DFT results

A two-dimensional structure of MgSnGe₂O₄ was studied in MACE-MPA-0 (machine-learned potential), where its maximum zone-centre phonon frequency ω_max of the modelled cell equals 556.1 1/cm.

A neutral N vacancy (next to 1 Hf and 5 Ti) in HfTi2N3 [I4/mmm] (30-atom cell) was studied in DFT-PBE, where its density of states within about 0.4 eV of the Fermi energy equals 0.430 states/eV per atom.